Calculations on tetragonal Ti2Bi2Sr2OF2 (103) (space group I4/mmm) (outermost layer Bi, subsurface F, Sr, Ti, Sr, F, Bi and TiO) with r2SCAN meta-GGA yield a work function of 3.5 eV.